Computed values

| crystal | case | theory | remark | forward H/D kinetic isotope effect at 125 °C | forward H/D kinetic isotope effect at 400 °C | KIE (k_H/k_D) of the reverse reaction at 125 °C | KIE (k_H/k_D) of the reverse reaction at 400 °C |
|---|---|---|---|---|---|---|---|
| a regular Si-O bond near the interface of orthorhombic HfO2(100) on amorphous SiO2 | 0.6 Å into the amorphous SiO2 from interface 1, total charge 0, reaction: Si-O + H2 → Si-H + H-O | r²SCAN + harmonic transition-state theory | one path at one site in one model; may include a change elsewhere in the stack; only H's modes are counted; no tunnelling; not checked against measurements | 0.8 | 1.2 | 2.2 | 1.6 |